1. MnPd7 intermetallic (Fm-3m), using the MnFe7 cell parameters: TPSS electronic DOS in a window of about ±0.2 eV centered on the Fermi energy 1.124 states/eV per atom, spin polarisation in the vicinity of the Fermi level -4.35 %, maximum atom-resolved spin moment 3.791 Bohr magnetons
2. VPtS3Te (P3m1): r2SCAN+rVV10 lattice parameter along the a axis 3.510 Å, c 11.80 Å, calculated density 6.193 g/cm³, mean NN distance 2.436 Å
3. calcium scandium copper silicide CaScCu2Si2 (P-3m1), using the CaScCu2Ga2 cell parameters: vdW-DF3-opt2 electronic DOS in a window of about ±0.2 eV centered on the Fermi energy 0.352 states/eV per atom
4. SnC5Si2 (Amm2): MACE-MPA-0 (machine-learned potential) Voigt–Reuss–Hill shear modulus 28.37 GPa, isotropic Young's modulus in the Voigt–Reuss–Hill (VRH) scheme 76.18 GPa, isotropic Poisson ratio (VRH) 0.343, longitudinal sound velocity v_l (polycrystalline) 5.721 km/s, transverse elastic wave velocity in the polycrystal 2.800 km/s, Debye temperature from elastic constants 393.4 K